We ran PET-MAD-S 1.6 (machine-learned potential) on a BiCdSbSn(11-20) slab (R3m) (d_slab = 4.7 Å) and found that its surface energy is 0.36 J/m². When an O4TiV(010) slab (Cmmm) (d_slab = 13.2 Å) is calculated with SevenNet-0 (machine-learned potential), the surface energy is 0.36 J/m². We ran DFT-PBEsol on an ordered Hf0.5Zr0.5O2(010) slab (P2_1/m) (d_slab = 7.1 Å) and found that its surface energy is 1.14 J/m². As measured, Co (Fm-3m) has a mean surface energy of 2.282 J/m² (high temperature, near melting point). We ran DFT-PBE on a cobalt(110) slab (Fm-3m) (d_slab = 5.0 Å) and found that its surface energy is 2.46 J/m². We ran PET-OMat-S (machine-learned potential) on an ordered TiSe0.5S0.5(11-20) slab (P-6m2) (d_slab = 11.5 Å) and found that its surface energy is 0.91 J/m². We ran DFT-PBEsol on a Ni3Sn-type Mg0.75Cd0.25(10-11) slab (d_slab = 11.0 Å) and found that its surface energy is 0.85 J/m². When a hexagonal close-packed technetium(10-10) slab (d_slab = 9.4 Å) is calculated with DFT-PBEsol, the surface energy is 2.90 J/m². When a hexagonal cadmium(II) sulfide(10-10) slab (d_slab = 10.7 Å) is calculated with DFT-PBEsol, the surface energy is 0.39 J/m². We ran DFT (r2SCAN) on a Ba2ClP(11-20) slab (R-3m) (d_slab = 9.2 Å) and found that its surface energy is 0.62 J/m². When the (010) surface of HfZrNbN3 (Imm2) (6.7 Å film) is calculated with PET-MAD-S 1.6 (machine-learned potential), the surface energy is 1.33 J/m². When an orthorhombic chromium monoboride(001) slab (d_slab = 4.3 Å) is calculated with CHGNet 0.3.0 (machine-learned potential), the surface energy is 2.45 J/m². We ran PET-MAD-S 1.6 (machine-learned potential) on an AuBiNi2(110) slab (Fm-3m) (d_slab = 4.4 Å) and found that its surface energy is 0.63 J/m². When a CNNbTi(11-20) slab (R3m) (d_slab = 9.3 Å) is calculated with DFT-PBE, the surface energy is 2.72 J/m². When a Cl2KTl(10-10) slab (P-3m1) (d_slab = 15.0 Å) is calculated with PBE+D4 (remark: doubtful: it includes the strain energy of another functional's geometry), the surface energy is 0.22 J/m². We ran DFT (LDA) on an ordered PbS0.5Se0.5(100) slab (P4/nmm) (d_slab = 8.5 Å) (remark: doubtful: it includes the strain energy of another functional's geometry) and found that its surface energy is 0.40 J/m². When an Al2NiPt(100) slab (Pmn2_1) (d_slab = 6.2 Å) is calculated with DFT-PBE, the surface energy is 1.59 J/m².